DFT results

TaSi3C2Ge2 (space group Pm) was studied in SevenNet-l3i5 (machine-learned potential), where its formation energy equals 0.12 eV per atom.

Within r2SCAN+rVV10, Hf3Nb2Se8Te2 (space group P3m1, #156) (remark: doubtful: it includes the strain energy of another functional's geometry) is found to have a formation energy of -1.14 eV per atom.

Within GGA-PBEsol, Ge2O6PbSr (space group P4/mmm, #123) is found to have a formation energy of -1.86 eV per atom.

Within GGA-PBE, BaCaZr2O6 (space group Fm-3m) (remark: doubtful) is found to have a formation energy of -3.17 eV per atom.

Within GGA-PBE, ZrNbFe4 (space group P-3m1) is found to have a formation energy of -0.19 eV per atom.

MnPdPtCo (space group P4mm) was studied in GGA-PBEsol (remark: doubtful: it relaxed to a cell whose proportions differ from the given one's by over 8%), where its formation energy equals -0.01 eV per atom.

Within PBE+U, CoFe4Li3O8 (space group P-1, #2) is found to have a formation energy of -1.81 eV per atom.

Within PBE+D3(BJ), MoReTe4 (space group P-6m2, #187) is found to have a formation energy of -0.03 eV per atom.